hybrid DFT (HSE06) gives the neutral point defect Sb_i in Al2 Ga1 In1 Sb4 (No. 111) (32 atoms per supercell) a near-Fermi-level density of states (DOS, window half-width ≈ 0.4 eV) of 0.354 states/eV per atom.

r2SCAN+SOC gives the point defect Pd_Cu (5-fold site) in Cu2 La1 Sb1 Sn1 (No. 67) (site fraction 1/12) a near-Fermi-level density of states (DOS, window half-width ≈ 0.4 eV) of 0.216 states/eV per atom.

DFT (PBEsol) predicts that the neutral point defect He_i in As1 La6 P2 Se3 (No. 12) (36 atoms per supercell) has a near-Fermi-level density of states (DOS, window half-width ≈ 0.4 eV) of 0.387 states/eV per atom.

r2SCAN+rVV10 predicts that the neutral point defect Vac_Mn in Cr1 Mn1 Nb2 (No. 123) (32 atoms per supercell) has a near-Fermi-level density of states (DOS, window half-width ≈ 0.4 eV) of 0.780 states/eV per atom.